First-principles data

| Compound | Method | Remark | Result | experiment |
|---|---|---|---|---|
| amorphous Al0.9Hf0.1O1.55 on Si3Ge | dielectric-dependent PBE0 | a learned potential made the glass; this method failed its lab check | calculated Eg,ins 7.107 eV | - |
| As2Te3(001) on CuGaS2(110) | r²SCAN+rVV10 | - | work of separation 0.26 J m-2; shortest interatomic distance across the interface 2.44 Å; dipole-induced potential shift at the interface -0.57 eV | - |
| Ti/InP(001) Schottky junction | r²SCAN with HSE06 band edges | this method failed a lab check: a barrier's change between two contacts on one III–V crystal; this method failed a lab check: a barrier's change between two nitrides or other such compounds on Si or Ge | φBn 0.17 eV; φBp 1.16 eV | Ti on InP: Schottky barrier for electrons = 0.73 eV (n-type, Pd/Ti bilayer contact, C-V), Schottky barrier for holes = 0.74 eV (p-type) |
| SrGeTeO6(11-22)/GeSb2Te4(0001) heterointerface | r²SCAN+rVV10 with HSE06 band edges | - | VBM of the film relative to the substrate -3.08 eV | - |
| HfGe/ZnO(0001) Schottky junction | r2SCAN meta-GGA | - | specific interface energy γi -3.26 J m-2 | - |
| TiCr2/AlP(001) Schottky junction | r2SCAN meta-GGA | - | specific interface energy γi 0.44 J m-2 | - |
| Li2Se(111) on Bi2Se3(0001) | r²SCAN+rVV10 | - | work of separation 0.32 J m-2; shortest interatomic distance across the interface 2.69 Å; dipole-induced potential shift at the interface -0.38 eV | - |
| interface between Pb(001) and YF3(111) (β-YF3 type) | r²SCAN+rVV10 | this method failed a lab check: a work of adhesion's change between two substrates | work of separation 0.31 J m-2; work of adhesion Wad (at most 2γ_metal) 0.31 J m-2; θc 109 degrees | - |
| CsHgF3(100)/KI(100) heterointerface | r²SCAN+rVV10 with HSE06 band edges | - | VBM of the film relative to the substrate -0.47 eV; CBM of the film relative to the substrate -2.85 eV | - |
| HfC on β-Ga2O3(100) | r2SCAN meta-GGA | - | specific interface energy γi -1.49 J m-2 | - |
| Fm-3m Co2MnSn(110) on I-42d CdSnP2(110) | r²SCAN+rVV10 with HSE06 band edges | this method failed a lab check: a barrier's change between two metals on one substrate | φBn 0.08 eV; φBp 1.12 eV | - |
| fcc Co(100) deposited on Hf2N2S(01-11) | r²SCAN+rVV10 with HSE06 band edges | this method failed a lab check: a barrier's change between two metals on one substrate | φBn 0.35 eV; φBp 1.40 eV | - |